First-principles data

At the PBEsol level, a film, in (0001) orientation, of vanadium disilicide (about 8 Å thick, with Cr for the outermost V) shows a mean distance to the nearest neighbour of 2.418 Å, a height between the outermost atoms of 6.434 Å and a distance from a replaced site to the nearest atom of the rest of the film of 2.326 Å.
According to PBEsol, a (001)-oriented Nb5Te4 surface (I4/m) (7.3 Å film) has a mean distance to the nearest neighbour of 2.752 Å, a distance between the film's outermost nuclei of 5.930 Å and a shortest distance between two atoms of 2.725 Å.
According to PBEsol, a (11-20)-oriented BiPd surface (P6_3/mmc) (10.7 Å film) has a mean distance to the nearest neighbour of 2.762 Å, a distance between the film's outermost nuclei of 8.517 Å and a shortest distance between two atoms of 2.708 Å.
According to PBE, the (11-20) surface of PdCoOSe (R3m) (7.9 Å film) has a mean distance to the nearest neighbour of 2.034 Å, a distance between the film's outermost nuclei of 6.855 Å and a shortest distance between two atoms of 1.830 Å.
According to PBEsol, a (010)-oriented In2GaSb2Bi surface (Imm2) (4.6 Å film) has a mean distance to the nearest neighbour of 2.737 Å, a distance between the film's outermost nuclei of 3.924 Å and a shortest distance between two atoms of 2.698 Å.
According to PBE, a 2D slab of TaRhTe2S2 has a mean distance to the nearest neighbour of 2.506 Å, a height between the outermost atoms of 3.346 Å, a lattice constant a of 3.587 Å, a lattice constant b of 12.37 Å, a mean distance from Te to its 3 nearest neighbours of 2.779 Å and a mean distance from S to its 3 nearest neighbours of 2.426 Å.
According to LDA, a film, in (110) orientation, of zinc germanium arsenide (about 8 Å thick, with Bi for the outermost As) has a mean distance to the nearest neighbour of 2.417 Å, a height between the outermost atoms of 7.401 Å and a distance from a replaced site to the nearest atom of the rest of the film of 2.584 Å.
According to r²SCAN, a (11-20)-oriented HgZnSSe surface (P3m1) (4.1 Å film) has a mean distance to the nearest neighbour of 2.338 Å, a distance between the film's outermost nuclei of 2.441 Å and a shortest distance between two atoms of 2.256 Å.
According to PBE, the (111) surface of antifluorite K2PtCl6 (Fm-3m) (11.5 Å film) has a mean distance to the nearest neighbour of 2.578 Å, a distance between the film's outermost nuclei of 8.489 Å and a shortest distance between two atoms of 2.343 Å.
According to PBEsol, a (001) film of HfO2 (about 8 Å thick, with Ta for the outermost Hf) has a mean distance to the nearest neighbour of 1.952 Å, a height between the outermost atoms of 6.276 Å and a distance from a replaced site to the nearest atom of the rest of the film of 1.895 Å.
At the PBE level, a (11-20)-oriented ordered SnS0.5Se0.5 surface (R-3m) (6.3 Å film) shows a mean distance to the nearest neighbour of 2.809 Å, a distance between the film's outermost nuclei of 4.041 Å and a shortest distance between two atoms of 2.700 Å.
At the PBE+D3(BJ) level, a sheet of ZrPI (P3m1) (2 layers) shows a mean distance to the nearest neighbour of 2.697 Å, a height between the outermost atoms of 9.615 Å and a mean spacing of the layers of 6.323 Å.
According to PBEsol, a (10-10)-oriented tungsten mononitride surface (P6_3mc) (10.0 Å film) has a mean distance to the nearest neighbour of 1.986 Å, a distance between the film's outermost nuclei of 8.696 Å and a shortest distance between two atoms of 1.953 Å.
At the PBEsol level, the (10-10) surface of hcp Pd (P63/mmc) (9.4 Å film) shows a mean distance to the nearest neighbour of 2.657 Å, a distance between the film's outermost nuclei of 6.953 Å and a shortest distance between two atoms of 2.657 Å.
At the r2SCAN+D3(BJ) level, a 2D slab of Sb3GaSe4Te2 (Cm) (2 layers) shows a mean distance to the nearest neighbour of 2.733 Å, a height between the outermost atoms of 16.50 Å and a mean spacing of the layers of 9.737 Å.
According to PBEsol, a (10-11)-oriented CaCd2Sb2 surface (P-3m1) (14.2 Å film) has a mean distance to the nearest neighbour of 2.881 Å, a distance between the film's outermost nuclei of 14.23 Å and a shortest distance between two atoms of 2.770 Å.
At the PBEsol level, a sheet of PbSO3 shows a mean distance to the nearest neighbour of 1.696 Å, a height between the outermost atoms of 2.619 Å, a lattice constant a of 5.634 Å, a lattice constant b of 6.630 Å and a mean distance from S to its 3 nearest neighbours of 1.553 Å.
At the PBEsol level, the (11-20) surface of HgZn2SeTe2 (P3m1) (4.3 Å film) shows a mean distance to the nearest neighbour of 2.511 Å, a distance between the film's outermost nuclei of 3.107 Å and a shortest distance between two atoms of 2.368 Å.
According to PBEsol, a (110)-oriented molybdenum mononitride surface (I4/mmm) (8.0 Å film) has a mean distance to the nearest neighbour of 2.000 Å, a distance between the film's outermost nuclei of 6.191 Å and a shortest distance between two atoms of 1.959 Å.
According to PBE, a (110)-oriented ordered Hf0.25Ti0.75N surface (P4/mmm) (10.9 Å film) has a mean distance to the nearest neighbour of 2.086 Å, a distance between the film's outermost nuclei of 8.910 Å and a shortest distance between two atoms of 2.024 Å.
According to PBEsol, a (100)-oriented NiBiP surface (Pca2_1) (9.0 Å film) has a mean distance to the nearest neighbour of 2.363 Å, a distance between the film's outermost nuclei of 7.315 Å and a shortest distance between two atoms of 2.204 Å.
At the PBE+D3(BJ) level, a 2D slab of HfTiSSe3 (Pm) (2 layers) shows a mean distance to the nearest neighbour of 2.528 Å, a height between the outermost atoms of 9.211 Å and a mean spacing of the layers of 5.955 Å.
At the PBEsol level, a (0001)-oriented hexagonal close-packed silver surface (18.8 Å film) shows a mean distance to the nearest neighbour of 2.849 Å, a distance between the film's outermost nuclei of 16.53 Å and a shortest distance between two atoms of 2.849 Å.
According to PBE, a (010)-oriented alumina surface (Pnnm) (19.4 Å film) has a mean distance to the nearest neighbour of 1.728 Å, a distance between the film's outermost nuclei of 18.86 Å and a shortest distance between two atoms of 1.686 Å.